The reaction Si-H* + Si2Cl6 → Si-Si(SiCl3)Cl2* + HCl (ligand exchange on a hydrogen-ended surface; SiCl3 = trichlorosilyl) on Si(100)-(2×1) with H-Si-Si-H surface dimers (surface cell area 1.18 nm²) was studied in HSE06-D3(BJ)//r2SCAN+rVV10 (remark: not checked against measurements), where its adsorption energy before reaction (negative if bound) equals -0.69 eV, its reaction energy (from the separated reactants to the separated products) equals 0.03 eV, its reaction energy (from the separated reactants to the separated products, at the best site found) equals -0.07 eV, its reaction energy (from the separated reactants to the adsorbed products, before desorption) equals 0.01 eV and its desorption energy of the gaseous product equals 0.01 eV.
Within RPBE//r2SCAN+rVV10, the reaction O-MoCl4* + AlMe3 → O-MoMeCl3* + AlMe2Cl (ligand swap with a co-reactant; following O-H* + MoCl5 → O-MoCl4* + HCl; the grafted Mo is bonded to one O of the surface) on hydroxylated (101) surface of α-cristobalite SiO2, 4.9 OH nm⁻², all single silanols (surface cell area 1.63 nm²) (remark: not checked against measurements) is found to have an adsorption energy before reaction (negative if bound) of 0.12 eV, a reaction energy (from the separated reactants to the separated products) of -0.69 eV, a reaction energy (from the separated reactants to the adsorbed products, before desorption) of 0.00 eV and a desorption energy of the gaseous product of -0.69 eV.